r²SCAN+rVV10 run on orthorhombic RbAuPo (space group Pmma) finished: EFG Vzz (Au) = -36.2 ×10²¹ V/m², Au-site field-gradient asymmetry parameter = 0.66
r2SCAN run on tetragonal BaMnIrP2 (space group I-4m2) finished: EFG Vzz (Mn) = 1.63 ×10²¹ V/m²
r2SCAN run on Ca4AuGa (space group C2/c) finished: EFG Vzz (Au) = 12.9 ×10²¹ V/m², Au-site field-gradient asymmetry parameter = 0.36, size of the Au NMR quadrupolar coupling CQ = 170 MHz, highest Au NQR frequency = 86.8 MHz
r2SCAN run on monoclinic Y2AuGa2 (space group C2/m) finished: EFG Vzz (Au) = 22.4 ×10²¹ V/m², Au-site field-gradient asymmetry parameter = 0.17, size of the Au NMR quadrupolar coupling CQ = 297 MHz, highest Au NQR frequency = 149 MHz
r2SCAN run on monoclinic Pt8AuB5 (space group C2/m) finished: EFG Vzz (Au) = -15.7 ×10²¹ V/m², Au-site field-gradient asymmetry parameter = 0.42, size of the Au NMR quadrupolar coupling CQ = 207 MHz, highest Au NQR frequency = 107 MHz
r²SCAN+rVV10 run on orthorhombic Ca3Au2Bi3 (space group Cmcm) finished: EFG Vzz (Au) = 16.7 ×10²¹ V/m², Au-site field-gradient asymmetry parameter = 0.35, size of the Au NMR quadrupolar coupling CQ = 220 MHz, highest Au NQR frequency = 112 MHz
r2SCAN run on Sr2Cu4AuGe3 (space group P-4m2) finished: EFG Vzz (Au) = 19.3 ×10²¹ V/m², Au-site field-gradient asymmetry parameter = 0.00
r2SCAN run on Ca2Rh4IrB4 (space group Fmmm) finished: EFG Vzz (Ir) = 25.7 ×10²¹ V/m², Ir-site field-gradient asymmetry parameter = 0.33
r2SCAN run on orthorhombic GdY2PtAu2In3 (space group Amm2) finished: EFG Vzz (Pt) = 15.4 ×10²¹ V/m², Pt-site field-gradient asymmetry parameter = 0.00, EFG Vzz (Au) = 27.1 ×10²¹ V/m², Au-site field-gradient asymmetry parameter = 0.01, size of the Au NMR quadrupolar coupling CQ = 359 MHz, highest Au NQR frequency = 179 MHz
r2SCAN run on NaAuF4 (space group I4/mcm) finished: EFG Vzz (Au) = -23.6 ×10²¹ V/m², Au-site field-gradient asymmetry parameter = 0.03
r²SCAN+rVV10 run on trigonal RbBiHgCl6 (space group P-31c) finished: EFG Vzz (Hg) = -0.107 ×10²¹ V/m², Hg-site field-gradient asymmetry parameter = 0.00, size of the Hg NMR quadrupolar coupling CQ = 0.998 MHz, highest Hg NQR frequency = 0.499 MHz
r2SCAN run on PrOs4As12 (space group Im-3) finished: EFG Vzz (Os) = 14.9 ×10²¹ V/m², Os-site field-gradient asymmetry parameter = 0.00, size of the Os NMR quadrupolar coupling CQ = 310 MHz, highest Os NQR frequency = 155 MHz
r2SCAN run on tetragonal LaPdPtSi (space group P4/nmm) finished: EFG Vzz (Pt) = -30.0 ×10²¹ V/m², Pt-site field-gradient asymmetry parameter = 0.00
r2SCAN run on orthorhombic MgPt2AuO6 (space group Cmmm) finished: EFG Vzz (Au) = 33.0 ×10²¹ V/m², Au-site field-gradient asymmetry parameter = 0.26
r2SCAN run on rhombohedral YMg2Au2Ga2 (space group R-3m) finished: EFG Vzz (Au) = 11.6 ×10²¹ V/m², Au-site field-gradient asymmetry parameter = 0.00, size of the Au NMR quadrupolar coupling CQ = 154 MHz, highest Au NQR frequency = 76.9 MHz
r2SCAN run on orthorhombic La3Ir2Si3 (space group Cmcm) finished: EFG Vzz (Ir) = 19.3 ×10²¹ V/m², Ir-site field-gradient asymmetry parameter = 0.05, size of the Ir NMR quadrupolar coupling CQ = 380 MHz, highest Ir NQR frequency = 190 MHz